Q: What does CCSD(T)//ωB97X-D3(BJ) give for the gas-phase dissociative ionization e⁻ + CoCl(CO)3 → Co(CO)3⁺ + Cl + 2 e⁻ (remark: not checked against measurements; some of this molecule's thresholds have a large triples correction; a ground state's spin is unsure)?
A: The thermochemical threshold energy at 0 K is 10.79 eV.

Q: What does CCSD(T)//ωB97X-D3(BJ) give for the gas-phase dissociative ionization e⁻ + SbH2(NEt2) → SbH2⁺ + NEt2 + 2 e⁻ (remark: not checked against measurements)?
A: The thermochemical threshold energy at 0 K is 10.63 eV.

Q: What does PBE0-D3(BJ)//ωB97X-D3(BJ) give for the gas-phase dissociative electron attachment e⁻ + Mg(EtCp)(OH) → Mg(OH) + EtCp⁻ (remark: not checked against measurements)?
A: The thermochemical threshold energy at 0 K is 1.70 eV.

Task: estimate the CCSD(T)//ωB97X-D3(BJ) result for the gas-phase dissociative electron attachment e⁻ + TiH(vinyl)3 → Ti(vinyl)3⁻ (rearranged) + H (remark: not checked against measurements; some of this molecule's thresholds have a large triples correction; a ground state's spin is unsure).
Answer: thermochemical threshold energy at 0 K 2.15 eV

Q: What does CCSD(T)//ωB97X-D3(BJ) give for the gas-phase ion-pair formation e⁻ + Ir(CO)(PMe3) → Ir(PMe3)⁻ + CO⁺ + e⁻ (remark: not checked against measurements; includes a large, rough spin-orbit shift; a ground state's spin is unsure)?
A: The thermochemical threshold energy at 0 K is 15.79 eV.

Task: estimate the PBE0-D3(BJ)//ωB97X-D3(BJ) result for the gas-phase ion-pair formation e⁻ + InMe2(NMe2) → InMe2⁻ + NMe2⁺ (rearranged) + e⁻ (remark: not checked against measurements).
Answer: thermochemical threshold energy at 0 K 7.27 eV

Task: estimate the CCSD(T)//ωB97X-D3(BJ) result for gas-phase DEA of Sc(tBu)Cl₂ yielding ScCl₂⁻ and a neutral tBu radical (remark: not checked against measurements; spin-contaminated).
Answer: thermochemical threshold energy at 0 K 1.29 eV

Task: estimate the ωB97M-V//ωB97X-D3(BJ) result for the gas-phase dissociative electron attachment e⁻ + SbMe2(tBu) → SbMe(tBu) + CH3⁻ (remark: not checked against measurements).
Answer: thermochemical threshold energy at 0 K 2.48 eV

Task: estimate the CCSD(T)//ωB97X-D3(BJ) result for the gas-phase dissociative ionization e⁻ + TiCl3(NSi2H6) → TiCl3⁺ + NSi2H6 + 2 e⁻ (remark: not checked against measurements; some of this molecule's thresholds have a large triples correction).
Answer: thermochemical threshold energy at 0 K 12.92 eV

Q: What does r²SCAN-D4//ωB97X-D3(BJ) give for the gas-phase dissociative electron attachment e⁻ + LaH(OEt)2 → LaH(OEt)⁻ + OEt (remark: not checked against measurements; a structure keeps a stray imaginary mode)?
A: The thermochemical threshold energy at 0 K is 3.88 eV.

Task: estimate the r²SCAN-D4//ωB97X-D3(BJ) result for the gas-phase dissociative electron attachment e⁻ + ScCp2(SiH3) → ScCp(SiH3)⁻ + Cp (remark: not checked against measurements; a ground state's spin is unsure).
Answer: thermochemical threshold energy at 0 K 3.51 eV

Task: estimate the CCSD(T)//ωB97X-D3(BJ) result for the gas-phase dissociative electron attachment e⁻ + Ti(iPr)Cl3 → Ti(iPr)Cl2⁻ (rearranged) + Cl (remark: not checked against measurements; some of this molecule's thresholds have a large triples correction).
Answer: thermochemical threshold energy at 0 K 3.10 eV

Task: estimate the PBE0-D3(BJ)//ωB97X-D3(BJ) result for the gas-phase dissociative electron attachment e⁻ + ZrF4(AsH3) → ZrF3(AsH3)⁻ (as loosely held pieces) + F (remark: not checked against measurements).
Answer: thermochemical threshold energy at 0 K 5.82 eV

Task: estimate the CCSD(T)//ωB97X-D3(BJ) result for the gas-phase dipolar dissociation e⁻ + Pt(CO)₃(PH₃) → Pt(CO)₂(PH₃)⁻ + CO⁺ + e⁻ (remark: not checked against measurements).
Answer: thermochemical threshold energy at 0 K 13.92 eV

Task: estimate the ωB97M-V//ωB97X-D3(BJ) result for the gas-phase dissociative ionization e⁻ + SiEt(NMe2)2 → SiEt(NMe2) + NMe2⁺ (rearranged) + 2 e⁻ (remark: not checked against measurements).
Answer: thermochemical threshold energy at 0 K 7.89 eV

Task: estimate the r²SCAN-D4//ωB97X-D3(BJ) result for the gas-phase dissociative ionization e⁻ + Nb(SiMe3)Cl4 → NbCl4 + SiMe3⁺ + 2 e⁻ (remark: not checked against measurements).
Answer: thermochemical threshold energy at 0 K 7.83 eV